formula  symmetry  system  method  remark  result
D019 InNi₃  -  -2.4% uniaxial deformation along [11̄00], cell otherwise fixed  rev-vdW-DF2  -  DOS near E_F (about ±0.2 eV) 1.131 states/eV per atom; spin polarization near the Fermi level -37.87 %; maximum local spin moment 0.185 μ_B
AsGa₃InN₃  Cm, No. 8  -  r2SCAN+D3(BJ)  -  DOS near E_F (about ±0.2 eV) 0.043 states/eV per atom
O₂Se  Pmc2₁, No. 26  -  r2SCAN+D3(BJ)  without LO-TO splitting  highest phonon wavenumber at q = 0 (without LO–TO splitting) 933 cm-1
BiMgRb  P4/nmm, No. 129  under biaxial strain of -2.25% in the (110) plane  DFT (PBEsol)  -  calculated energy band gap 0.43 eV
AlNi₄PPd  P4/mmm, No. 123  -  hybrid DFT (HSE06)  -  DOS near E_F (about ±0.2 eV) 0.111 states/eV per atom
AlGaN₂  Pmc2₁, No. 26  under biaxial strain of -1% in the (001) plane  MACE-MPA-0 (machine-learned potential)  -  average volume per atom 11.0 Å^3/atom
Pd2Tl3  P-3m1  -  hybrid DFT (HSE06)  without LO-TO splitting  highest phonon wavenumber at q = 0 (without LO–TO splitting) 145 cm-1
Mg₂S₂Se₃Zn₃  Cm, No. 8  -  DFT (PBEsol)  -  direction-averaged optical dielectric constant 5.825; mean long-wavelength refractive index 2.414
Br₆K₂RbSc  R3, No. 146  -  r2SCAN+SOC  -  calculated minimum direct energy gap 3.816 eV
Al₂AsP  R3m, No. 160  -  mBJ  -  hole effective mass (harmonic mean over directions) 0.390 m_e
OsHBr6  C2/m  at 2 GPa  optB88-vdW  -  magnetic moment 0.00 μ_B/atom
Mg₄SSe₃  R3m, No. 160  -  PET-MAD-S 1.6 (machine-learned potential)  -  average κ_L at 300 K 16.17 W/m·K; lattice thermal conductivity κ_⊥ (normal to c) at 300 K 18.80 W/m·K; directionally averaged lattice thermal conductivity at 300 K without isotope scattering 17.43 W/m·K